ReSeTe (F-43m) by HSE06 hybrid DFT (remark: doubtful: it includes the strain energy of another functional's geometry) -> energy of formation -0.35 eV/atom
Cu8GaSi2 (Immm) by MACE-MPA-0 (machine-learned potential) -> energy of formation -0.05 eV/atom
FeIrPt6 (I4/mmm) by DFT-LDA (remark: doubtful: it includes the strain energy of another functional's geometry) -> energy of formation -0.07 eV/atom
MgNiO3 (R-3) by DFT-LDA (remark: doubtful: it includes the strain energy of another functional's geometry) -> energy of formation -1.73 eV/atom